Calculated properties

crystal; system; method; result
exchange reaction VOCl3(g) + Al(CH3)3(g) → VO(CH3)Cl2(g) + Al(CH3)2Cl(g); -; ωB97X-D3(BJ); "r(V–Cl) of the reacting bond in the first reactant 2.12 Å; first-reactant Mayer bond order for the V–Cl bond that undergoes reaction 1.12; net charge on the V atom in reactant 1 by Hirshfeld partitioning 0.45 e; internuclear distance of the reacting Al–C bond in the second reactant 1.96 Å; Al-C Mayer BO (reacting bond, reactant 2) 1.05; Hirshfeld charge on Al in the second reactant 0.59 e"
gas-phase reaction between VOCl3 and SiH3 yielding VOCl2 and SiH3Cl by abstraction; -; ωB97X-D3(BJ); "r(V–Cl) of the reacting bond in the first reactant 2.12 Å; first-reactant Mayer bond order for the V–Cl bond that undergoes reaction 1.12; net charge on the V atom in reactant 1 by Hirshfeld partitioning 0.45 e"
transition structure for the gas-phase insertion reaction between VOCl3 and SiH2 to give VO(SiH2Cl)Cl2; on the singlet surface; ωB97X-D3(BJ); "length of the breaking V–Cl bond 2.17 Å; Mayer bond order for the V-Cl bond being cleaved 0.94; forming V–Si bond length 3.54 Å; Mayer bond order of the developing vanadium–silicon bond 0.06; forming Si–Cl bond length 2.54 Å; Mayer bond order of the developing silicon–chlorine bond 0.35"
gaseous VCl2⁺; triplet, cation of: vanadium dichloride; ωB97X-D3(BJ); "distance between the central V atom and a coordinating Cl atom 2.077 Å; θ(Cl–V–Cl) 133 degrees"
gaseous VCl3(OEt)⁺; singlet, cation of: trichloro(ethoxo)vanadium; ωB97X-D3(BJ); "distance between the central V atom and a coordinating Cl atom 2.069 Å; V–O distance 1.622 Å; θ(Cl–V–Cl) 110 degrees; min ∠Cl-V-O 108 degrees; θ_max(Cl–V–O) 109 degrees"
exchange reaction VOCl3(g) + BH3(g) → VH(O)Cl2(g) + BH2Cl(g); -; ωB97X-D3(BJ); "r(V–Cl) of the reacting bond in the first reactant 2.12 Å; first-reactant Mayer bond order for the V–Cl bond that undergoes reaction 1.12; net charge on the V atom in reactant 1 by Hirshfeld partitioning 0.45 e; internuclear distance of the reacting B–H bond in the second reactant 1.20 Å; B-H Mayer BO (reacting bond, reactant 2) 0.98; Hirshfeld charge on B in the second reactant 0.18 e"
transition structure for formation of VH(O)Cl2 and AlH2Cl via gas-phase ligand exchange of VOCl3 with AlH3; on the singlet surface; ωB97X-D3(BJ); "length of the breaking V–Cl bond 2.22 Å; Mayer bond order for the V-Cl bond being cleaved 1.05; length of the breaking Al–H bond 2.08 Å; Mayer bond order for the Al-H bond being cleaved 0.16; forming V–H bond length 1.62 Å; Mayer bond order of the developing vanadium–hydrogen bond 0.75"
exchange reaction VOCl3(g) + Si2H6(g) → VH(O)Cl2(g) + SiH3SiH2Cl(g); -; ωB97X-D3(BJ); "r(V–Cl) of the reacting bond in the first reactant 2.12 Å; first-reactant Mayer bond order for the V–Cl bond that undergoes reaction 1.12; net charge on the V atom in reactant 1 by Hirshfeld partitioning 0.45 e; internuclear distance of the reacting Si–H bond in the second reactant 1.49 Å; Si-H Mayer BO (reacting bond, reactant 2) 0.95; Hirshfeld atomic charge of Si at the reaction center in reactant 2 0.2 e"
product complex for the gas-phase ligand-exchange reaction VOCl3 + Zn(C2H5)2 → VO(C2H5)Cl2 + Zn(C2H5)Cl; S = 0; ωB97X-D3(BJ); "V–Cl separation for the bond that undergoes scission in the reaction 3.84 Å; V-Cl Mayer bond order (bond broken by the reaction) 0.03; Zn–C separation for the bond that undergoes scission in the reaction 4.26 Å; Zn-C Mayer bond order (bond broken by the reaction) 0.00; V–C distance (bond formed in the reaction) 1.97 Å; vanadium-carbon bond order from Mayer analysis for the bond that the reaction forms 1.14"